{"formula": "gaseous Zn(allyl)Me", "case": "name: (allyl)(methyl)zinc", "xc": "binary-encounter-Bethe (BEB) theory on G0W0 levels//ωB97X-D3(BJ)", "remark": "not checked against measurements", "peak position of the electron-impact ionization cross section [eV]": 76}